{"compound": "cubic Fe5Co3", "space_group": "Im-3m, No. 229", "method": "r2SCAN", "phonon free energy at 50 K [meV atom⁻¹]": 44, "phonon free energy at 100 K [meV atom⁻¹]": 43, "phonon free energy at 200 K [meV atom⁻¹]": 32, "phonon free energy at 298 K [meV atom⁻¹]": 12, "phonon free energy at 600 K [meV atom⁻¹]": -91, "phonon free energy at 1000 K [meV atom⁻¹]": -286}
{"compound": "YInSeS", "space_group": "P-6m2", "method": "r²SCAN+rVV10", "phonon free energy at 50 K [meV atom⁻¹]": 23, "phonon free energy at 100 K [meV atom⁻¹]": 16, "phonon free energy at 200 K [meV atom⁻¹]": -11, "phonon free energy at 298 K [meV atom⁻¹]": -49, "phonon free energy at 600 K [meV atom⁻¹]": -209, "phonon free energy at 1000 K [meV atom⁻¹]": -482}
{"compound": "ZrSnO4", "space_group": "I-4m2", "method": "r2SCAN", "phonon free energy at 50 K [meV atom⁻¹]": 69, "phonon free energy at 100 K [meV atom⁻¹]": 67, "phonon free energy at 200 K [meV atom⁻¹]": 59, "phonon free energy at 298 K [meV atom⁻¹]": 44, "phonon free energy at 600 K [meV atom⁻¹]": -39, "phonon free energy at 1000 K [meV atom⁻¹]": -205}
{"compound": "tetragonal ordered Mg0.75Zn0.25O", "space_group": "P4/mmm, No. 123", "method": "r2SCAN", "phonon free energy at 50 K [meV atom⁻¹]": 68, "phonon free energy at 100 K [meV atom⁻¹]": 68, "phonon free energy at 200 K [meV atom⁻¹]": 62, "phonon free energy at 298 K [meV atom⁻¹]": 49, "phonon free energy at 600 K [meV atom⁻¹]": -26, "phonon free energy at 1000 K [meV atom⁻¹]": -181}
{"compound": "triclinic Nd2Co(SO4)2(TeO3)2", "space_group": "P-1, No. 2", "method": "r²SCAN+U", "phonon free energy at 50 K [meV atom⁻¹]": 78, "phonon free energy at 100 K [meV atom⁻¹]": 76, "phonon free energy at 200 K [meV atom⁻¹]": 65, "phonon free energy at 298 K [meV atom⁻¹]": 47, "phonon free energy at 600 K [meV atom⁻¹]": -42, "phonon free energy at 1000 K [meV atom⁻¹]": -212}
{"compound": "tetragonal Ba2MnTaO6", "space_group": "I4/mmm, No. 139", "method": "r²SCAN+U", "phonon free energy at 50 K [meV atom⁻¹]": 56, "phonon free energy at 100 K [meV atom⁻¹]": 54, "phonon free energy at 200 K [meV atom⁻¹]": 43, "phonon free energy at 298 K [meV atom⁻¹]": 23, "phonon free energy at 600 K [meV atom⁻¹]": -75, "phonon free energy at 1000 K [meV atom⁻¹]": -262}
{"compound": "tetragonal ZrNi2Al5", "space_group": "I4/mmm, No. 139", "method": "r2SCAN", "phonon free energy at 50 K [meV atom⁻¹]": 45, "phonon free energy at 100 K [meV atom⁻¹]": 44, "phonon free energy at 200 K [meV atom⁻¹]": 33, "phonon free energy at 298 K [meV atom⁻¹]": 13, "phonon free energy at 600 K [meV atom⁻¹]": -91, "phonon free energy at 1000 K [meV atom⁻¹]": -286}
{"compound": "triclinic MgMn2(PO4)2", "space_group": "P-1, No. 2", "method": "r²SCAN+U", "phonon free energy at 50 K [meV atom⁻¹]": 86, "phonon free energy at 100 K [meV atom⁻¹]": 85, "phonon free energy at 200 K [meV atom⁻¹]": 77, "phonon free energy at 298 K [meV atom⁻¹]": 63, "phonon free energy at 600 K [meV atom⁻¹]": -13, "phonon free energy at 1000 K [meV atom⁻¹]": -165}
{"compound": "Tb2S3", "space_group": "Pnma", "method": "r2SCAN", "phonon free energy at 50 K [meV atom⁻¹]": 34, "phonon free energy at 100 K [meV atom⁻¹]": 31, "phonon free energy at 200 K [meV atom⁻¹]": 14, "phonon free energy at 298 K [meV atom⁻¹]": -14, "phonon free energy at 600 K [meV atom⁻¹]": -141, "phonon free energy at 1000 K [meV atom⁻¹]": -369}
{"compound": "monoclinic SiPN3", "space_group": "Cc, No. 9", "method": "r2SCAN", "phonon free energy at 50 K [meV atom⁻¹]": 118, "phonon free energy at 100 K [meV atom⁻¹]": 117, "phonon free energy at 200 K [meV atom⁻¹]": 114, "phonon free energy at 298 K [meV atom⁻¹]": 107, "phonon free energy at 600 K [meV atom⁻¹]": 58, "phonon free energy at 1000 K [meV atom⁻¹]": -55}
{"compound": "hexagonal ZrMn2", "space_group": "P63/mmc, No. 194", "method": "r2SCAN", "phonon free energy at 50 K [meV atom⁻¹]": 33, "phonon free energy at 100 K [meV atom⁻¹]": 31, "phonon free energy at 200 K [meV atom⁻¹]": 15, "phonon free energy at 298 K [meV atom⁻¹]": -12, "phonon free energy at 600 K [meV atom⁻¹]": -136, "phonon free energy at 1000 K [meV atom⁻¹]": -360}
{"compound": "Mn3PSe8", "space_group": "R-3m", "method": "r²SCAN+rVV10", "phonon free energy at 50 K [meV atom⁻¹]": 32, "phonon free energy at 100 K [meV atom⁻¹]": 29, "phonon free energy at 200 K [meV atom⁻¹]": 11, "phonon free energy at 298 K [meV atom⁻¹]": -18, "phonon free energy at 600 K [meV atom⁻¹]": -148, "phonon free energy at 1000 K [meV atom⁻¹]": -380}